Nb₃TeBr₃Cl₄ (P3m1) by r2SCAN+D4 → net magnetic moment μ 0.00 Bohr magnetons per atom
Mn₂GeO₆ (C2/m) by HSE → net magnetic moment μ 0.67 Bohr magnetons per atom
BiCrMoO₆ (Pna2₁) by r2SCAN+U → net magnetic moment μ 0.00 Bohr magnetons per atom
PtCu6Au (Fm-3m) by r²SCAN → net magnetic moment μ 0.00 Bohr magnetons per atom
NiMn₅N₅ (P4/mmm) by r²SCAN → net magnetic moment μ 0.00 Bohr magnetons per atom
PaOs₃B (P-6m2) by r2SCAN+rVV10 → net magnetic moment μ 0.00 Bohr magnetons per atom
LaSbO₄ (P2₁/c) by HSE → net magnetic moment μ 0.00 Bohr magnetons per atom
ordered KAs₀.₅P₀.₅ (P2₁2₁2₁) by HSE → net magnetic moment μ 0.00 Bohr magnetons per atom
LiLa2O2(AsO4) (P-1) by r²SCAN → net magnetic moment μ 0.00 Bohr magnetons per atom
MgSn₂Sb₃ (Immm) by r²SCAN → net magnetic moment μ 0.00 Bohr magnetons per atom
Bi₄CuNb₆Te₁₀ (I-43m) by r2SCAN+rVV10 → net magnetic moment μ 0.00 Bohr magnetons per atom
Cu₇Zn₂Al (Cmmm) by r²SCAN → net magnetic moment μ 0.00 Bohr magnetons per atom
Mg₃VS₄ (P4/mmm) by r2SCAN+rVV10 → net magnetic moment μ 0.00 Bohr magnetons per atom
NF₃ (P-3) by rev-vdW-DF2 → net magnetic moment μ 0.00 Bohr magnetons per atom
KInBr₂ (P2₁/m) by r2SCAN+rVV10 → net magnetic moment μ 0.00 Bohr magnetons per atom
TiNb₂Al (Ama2) by r²SCAN (remark: the magnetic order is undecided) → net magnetic moment μ 0.12 Bohr magnetons per atom
Nd₂WO₆ (P2₁2₁2₁) by r2SCAN+U (remark: 4f moments left out) → net magnetic moment μ 0.00 Bohr magnetons per atom
K₄CuIn₅Se₁₀ (C2) by r2SCAN+rVV10 → net magnetic moment μ 0.00 Bohr magnetons per atom
Al2Si3C2 (Imma) by r²SCAN → net magnetic moment μ 0.00 Bohr magnetons per atom
wurtzite AlSb by r2SCAN+rVV10 → net magnetic moment μ 0.00 Bohr magnetons per atom
NdCr(BO₃)₂ (R-3) by r²SCAN (remark: 4f moments left out) → net magnetic moment μ 0.00 Bohr magnetons per atom
K2Sc2Se3 (R-3m) by r²SCAN → net magnetic moment μ 0.00 Bohr magnetons per atom
Pb4CuSe4Cl (P3m1) by HSEsol → net magnetic moment μ 0.00 Bohr magnetons per atom
Cu₂CdGeSe₂S₂ (C2) by HSE → net magnetic moment μ 0.00 Bohr magnetons per atom